Task: estimate the RPBE//r²SCAN+rVV10 result for the etch step (*O)SiF3 + HBr(g) → *OH + SiBrF3(g) (HBr breaking the last Si-O back bond; once the site has reacted with 2 HF) on amorphous SiO$_{2}$ surface with a coverage of 4.1 OH/nm² (Si site with initial Si-F bond lengths of 1.56, 1.57 and 1.57 Å and Si-O of 1.60 Å, cleavage of the 1.60 Å bond, 1.45 nm² surface cell) (remark: not checked against measurements; one patch of a glass that a learned potential made; one site of one small amorphous model; the surface is metastable, as it has a lower form).
Answer: adsorption energy E$_{ads}$ before reaction (negative = exothermic) 0.01 eV, ΔE$_{rxn}$ with reactants and products at infinite separation 0.13 eV, ΔE on going from isolated reactants to isolated products at the preferred site among those tested 0.04 eV and relative energy of the adsorbed product state (separated reactants = 0) 0.19 eV

Q: What does RPBE//r²SCAN+rVV10 give for the etch step (*Si)2(*SiF)Si• + C2F6(g) → (*Si)2(*SiF)SiF + CF3(CF2)(g) (the dangling bond taking F from C2F6) on Si(100)-(2×1), with one F on each dimer atom (1.18 nm² cell) (remark: not checked against measurements)?
A: The E$_{ads}$ before reaction (negative = bound) is 0.26 eV, the ΔE (separated reactants → separated products) is -0.38 eV, the reaction energy with products still adsorbed, relative to the separated reactants is -0.13 eV and the E$_{des}$ of the gaseous product is -0.25 eV.

Task: estimate the ωB97M-V//r²SCAN+rVV10 result for the reaction HfCp(NMe2)3 → Hf(C5H5)(NMe2)2* + NMe2* (dissociative adsorption) on bare (-111) surface of monoclinic HfO$_{2}$ (cell cross-section 1.31 nm² parallel to the surface) (remark: not checked against measurements; a more strongly bound state lies off this path).
Answer: E$_{ads}$ before reaction (negative = bound) -3.22 eV

Q: What does RPBE//r²SCAN+rVV10 give for the reaction SiHCl3(g) → SiCl3* + H* (dissociative adsorption; SiCl3 goes to the Si atom and H to the C atom) at an atom of a step's edge and a top atom bonded to it (bare C and bare Si) on otherwise hydrogen-terminated 4H-SiC(0001) surface with steps one bilayer high (cell cross-section 2.62 nm² parallel to the surface) (remark: not checked against measurements)?
A: The E$_{ads}$ before reaction (negative = bound) is 0.17 eV and the reaction energy ΔE, separated reactants → product is -2.02 eV.

Q: What does rev-vdW-DF2//r²SCAN+rVV10 give for the etch step (*N)2(*NH)Si(OH) + HCl(g) → (*N)2SiCl(OH)···*NH2 (HCl adding across the Si-N back bond (to *NH)) on β-Si3N4(0001) with 6.0 NH2 and 6.0 NH per nm² (1.50 nm² cell) (remark: not checked against measurements)?
A: The adsorption energy E$_{ads}$ before reaction (negative = exothermic) is -0.58 eV.

Task: estimate the r²SCAN+rVV10 result for the etch step (*Ge)(*Si)Si(OH)2 + H2O(g) → (*Si)Si(OH)3 + *GeH (H2O breaking the Si-Ge back bond; once the site has reacted with 1 H2O) on (100) surface of Si$_{0.5}$Ge$_{0.5}$ in the 2×1 reconstruction with one H at each end of every dimer (at the Si that starts bonded to O at 1.64, O at 1.65, Si at 2.36 and Ge at 2.40 Å, whose 2.40 Å bond breaks, 1.22 nm² cell) (remark: not checked against measurements; one random arrangement of the alloy).
Answer: adsorption energy E$_{ads}$ before reaction (negative = exothermic) -0.51 eV and ΔE (separated reactants → product) -0.69 eV

Q: What does r²SCAN+rVV10 give for the reaction N-GaMe2* + H → N-GaMe(CH2)* + H2 (hydrogen abstraction by a radical; following N-H* + GaMe3 → N-GaMe2* + CH4; the grafted Ga is bonded to one N and one NH2 of the surface) on GaN(10-10) with NH$_{2}$ on every surface Ga and H on every surface N, one per atom (cell cross-section 0.99 nm² parallel to the surface) (remark: not checked against measurements)?
A: The E$_{ads}$ before reaction (negative = bound) is -0.19 eV, the energy of the separated products relative to the separated reactants is -0.26 eV, the best-site reaction energy including product desorption, from separated reactants to separated products (best of the sites found) is -0.31 eV, the energy change from separated reactants to products still adsorbed on the surface is -0.32 eV and the product desorption energy is 0.06 eV.

Task: estimate the rev-vdW-DF2//r²SCAN+rVV10 result for the etch step (*Ge)2GeF2 + HF(g) → (*Ge)GeF3 + *GeH (HF breaking the Ge-Ge back bond; once the site has reacted with 1 F2) on F-terminated Ge(111) (one F per surface Ge atom) (computational cell spanning 1.25 nm² in the surface plane) (remark: not checked against measurements; an adsorbed atom starts beneath the surface).
Answer: adsorption energy E$_{ads}$ before reaction (negative = exothermic) -0.30 eV

Task: estimate the rev-vdW-DF2//r²SCAN+rVV10 result for the reaction SiH4(g) → SiH3* + H* (dissociative adsorption; SiH3 goes to the N atom and H to the Al atom) at two bonded surface atoms (bare Al and bare N) on clean AlN(10-10) (1.23 nm² cell) (remark: not checked against measurements).
Answer: E$_{ads}$ before reaction (negative = bound) -0.47 eV and reaction energy ΔE, separated reactants → product -2.38 eV

Q: What does HSE06-D3(BJ)//r²SCAN+rVV10 give for the reaction O-H* + TiCl4 → O-TiCl3* + HCl (first ligand exchange) on hydroxyl-terminated α-Al$_{2}$O$_{3}$(0001), 15.3 bridging OH per nm² (cell cross-section 1.37 nm² parallel to the surface) (remark: not checked against measurements)?
A: The E$_{ads}$ before reaction (negative = bound) is -1.29 eV, the energy of the separated products relative to the separated reactants is -0.57 eV, the best-site reaction energy including product desorption, from separated reactants to separated products (best of the sites found) is -1.62 eV, the energy change from separated reactants to products still adsorbed on the surface is -1.13 eV and the product desorption energy is 0.56 eV.

Task: estimate the HSE06-D3(BJ)//r²SCAN+rVV10 result for the reaction O-SnMe(NMe2)2* + H2O → O-SnMe(NMe2)(OH)* + HNMe2 (co-reactant's ligand exchange; following O-H* + SnMe(NMe2)3 → O-SnMe(NMe2)2* + HNMe2; the grafted Sn is bonded to two O of the surface) on amorphous InGaZnO$_{4}$ with a surface OH concentration of 6.9 per nm² (cell cross-section 1.16 nm² parallel to the surface) (remark: not checked against measurements; one patch of a glass that a learned potential made).
Answer: E$_{ads}$ before reaction (negative = bound) -0.91 eV, energy of the separated products relative to the separated reactants -0.25 eV, best-site reaction energy including product desorption, from separated reactants to separated products (best of the sites found) -0.31 eV, energy change from separated reactants to products still adsorbed on the surface -0.75 eV and product desorption energy 0.50 eV

Task: estimate the r²SCAN+rVV10 result for the ligand transfer F* + SiCl4 → Cl* + SiFCl3, which hands Cl to a top Ga atom (originally bonded to 3 F and 2 O; already with 1 Cl in place of as many F) on fluorinated β-Ga$_{2}$O$_{3}$(010), θ(F) = 11.6 nm⁻² (simulation cell with a 1.37 nm² cross-section parallel to the surface) (remark: not checked against measurements; the surface is metastable, as it has a lower form).
Answer: E$_{ads}$ before reaction (negative = bound) -0.68 eV, ΔE (separated reactants → separated products) -0.54 eV, reaction energy with products still adsorbed, relative to the separated reactants -1.18 eV and E$_{des}$ of the gaseous product 0.64 eV